Computed values

Formula; Symmetry; System; Theory; Remark; Result
clinopyroxene zinc metasilicate; -; substitutional lithium impurity at the zinc site (Li_Zn), 4e (0, 0.77, 0.25); r2SCAN with HSE06 band edges; further charges may be stable; "(-/0) defect level above the top of the valence band 1.55 eV; (-/0) defect level below the bottom of the conduction band 4.00 eV"
MgZn₃Se₄; #215; selenium-site vacancy (V_Se), at the defect's most favorable μ limit; r2SCAN with HSE06 band edges; -; "formation energy E_f of the defect with charge +2 for a Fermi level at the top of the valence band -0.76 eV; formation energy E_f of the defect with charge +1 for a Fermi level at the top of the valence band 1.07 eV; formation energy E_f of the defect with charge 0 for a Fermi level at the top of the valence band 2.28 eV; formation energy E_f of the defect with charge -1 for a Fermi level at the top of the valence band 4.91 eV; formation energy E_f of the defect with charge -2 for a Fermi level at the top of the valence band 7.59 eV"
PtAg₃ (110) surface; #221; 2 Ag termination above PtAg; r²SCAN; -; work function 4.34 eV
Zn3As2O6; Pbam; neutral O vacancy, site 8i at 0.09 0.9 0.33, O-rich; r²SCAN; -; "formation energy before geometry optimization 4.77 eV; net moment change 0.0 Bohr magnetons"
SnTe₃O₈; #206; substitutional chlorine impurity at the oxygen site (Cl_O), 48e site at (0.07, 0.14, 0.6), most favorable growth conditions for the defect; r2SCAN with HSE06 band edges; -; formation energy with the Fermi level at midgap 1.33 eV
Na₂PdP₂O₇; #15; substitutional nitrogen impurity at the oxygen site (N_O), 4e (0, 0.53, 0.25); r2SCAN with HSE06 band edges; further charges may be stable; "(-/0) defect level above the top of the valence band 1.84 eV; (-/0) defect level below the bottom of the conduction band 1.86 eV"
perovskite SmVO₃ (100) surface; -; 2 O termination above Sm; r2SCAN+U; -; outward shift δz of outer O atoms with respect to mid-slab -0.28 Å
NbFeB (0001) surface; #189; Fe₃B₂ termination above Nb₃B and, on the other side, Nb₃B termination above Fe₃B₂; r²SCAN; -; "average surface energy of the two slab faces 3.33 J/m2; mean direction-averaged surface stress (tensile positive) 2.1 N/m"
Cu₂FeGeSe₄ (101) surface; #121; a half layer of Ge termination above Se; r²SCAN; -; "offset of the empty surface band minimum below the bulk CBM 0.23 eV; average surface stress (fxx + fyy)/2 (positive in tension) 0.6 N/m"
Hägg carbide (Fe₅C₂); -; (001)-oriented surface, FeC termination above Fe; r²SCAN; -; magnetic moment within the atomic spheres of the uppermost Fe atoms 2.83 Bohr magnetons
PKU-5 (Al4B6O15); -; interstitial O, in the growth that favours it most; r2SCAN with HSE06 band edges; -; formation energy with the Fermi level at midgap 1.02 eV
Y4Al2O9; P21/c; interstitial H; HSE; -; "(-/+) defect level above the top of the valence band 3.95 eV; (-/+) defect level below the bottom of the conduction band 2.18 eV"
TmAgSe₂; #19; hydrogen at an interstitial site (Hᵢ), at the defect's most favorable μ limit; r2SCAN with HSE06 band edges; -; "formation energy E_f of the defect with charge +1 for a Fermi level at the top of the valence band 0.75 eV; formation energy E_f of the defect with charge -1 for a Fermi level at the top of the valence band 2.95 eV"
BaSr2Y6O12; P-6; (10-10) surface, ending in 2 O over BaY2, from the bulk band edges; HSE; -; ionization potential (IP) 6.93 eV
SnB2O3F2; P31m; interstitial F; HSE; -; "(-/+) defect level above the top of the valence band 2.03 eV; (-/+) defect level below the bottom of the conduction band 3.77 eV"
SrAs2O6; P-31m; As vacancy; HSE; -; "(0/2+) defect level above the top of the valence band 1.46 eV; (0/2+) defect level below the bottom of the conduction band 4.13 eV; (-/0) defect level above the top of the valence band 2.16 eV; (-/0) defect level below the bottom of the conduction band 3.43 eV; (3-/-) defect level above the top of the valence band 3.98 eV; (3-/-) defect level below the bottom of the conduction band 1.61 eV"